Crystal & System & Method & Remark & H binding energy, positive when bound, referenced to 2 separate H_i 4.7 Å into a-Al$_2$O$_3$, E$_F$ at the CBM of a-ZrO$_2$ [eV] \\
\hline
complex of one oxygen vacancy and 2 hydrogen atoms near the a-ZrO$_2$/a-Al$_2$O$_3$ interface & 0.1 Å into the a-Al$_2$O$_3$ from interface 1 & DFT-HSE06 & one site in one model; not checked against measurements & -0.04 \\